Calculated properties

compound	system	method	remark	mean phonon-defect scattering rate at 2 THz (mass perturbation only) [ns⁻¹]	mean phonon-defect scattering rate at 3 THz (mass perturbation only) [ns⁻¹]	mean phonon-defect scattering rate at 4 THz (mass perturbation only) [ns⁻¹]	mean phonon-defect scattering rate at 6 THz (mass perturbation only) [ns⁻¹]	mean phonon-defect scattering rate at 8 THz (mass perturbation only) [ns⁻¹]	mean phonon-defect scattering rate at 12 THz (mass perturbation only) [ns⁻¹]
4H-SiC	Au_Si center, 4H, Si(h) site, neutral charge state, 3 unpaired electrons, defect concentration 1×10²⁰ cm⁻³	HSE06 (partly with r2SCAN force constants) + T-matrix and Boltzmann transport	the same calculation in r2SCAN missed its lab check; leaves out scattering by the defect's spin or reorientation; from a small supercell, whose images affect the defect strongly	4.3	56	770	130	63	69